DFT results

At the DFT-LDA level, Ba3ZrTi2O9 (Amm2) (+2% biaxial strain in the (001) plane) shows an electron effective mass m* of 0.98 mₑ.

At the GFN1-xTB (tight binding) level, hexagonal WMoS2Se2 (#187) shows an electron effective mass m* of 0.59 mₑ.

According to GGA-PBEsol, tetragonal Al3InN4 (#139) (remark: doubtful) has an electron effective mass m* of 0.33 mₑ.

According to PBE+D3(BJ), trigonal NaLiS2 (#156) (+1.5% (0001) biaxial strain, out-of-plane dimension fixed) (remark: doubtful: the differences between the cells may be largely numerical noise or rounding) has an electron effective mass m* of 0.57 mₑ.

According to GGA-PBEsol, orthorhombic CaCdS2O8 (#38) (+1.2% [100] uniaxial strain) has an electron effective mass m* of 0.52 mₑ.

At the GGA-PBEsol level, tetragonal Ca2AlTaO6 (#123) shows an electron effective mass m* of 0.39 mₑ.

According to GGA-PBEsol, monoclinic In3AlO6 (#8) has an electron effective mass m* of 0.23 mₑ.

At the DFT-LDA level, orthorhombic Zr2GeSiO8 (#65) shows an electron effective mass m* of 0.42 mₑ.

At the GGA-PBEsol level, cubic PbTiO3 (Pm-3m) (at 8 GPa) (remark: doubtful) shows an electron effective mass m* of 0.64 mₑ.

At the mBJ level, orthorhombic ZrO2 (#29) (+2% (100) biaxial strain, out-of-plane dimension fixed) (remark: doubtful) shows an electron effective mass m* of 2.05 mₑ.

At the rev-vdW-DF2 level, scheelite-type HfGeO4 (biaxial ε∥ = -3%, (001) plane) shows an electron effective mass m* of 0.72 mₑ.

At the PW91 level, a nanosheet of WMoSe4 (strained -1% along both in-plane axes) (remark: doubtful) shows an electron effective mass m* of 0.68 mₑ.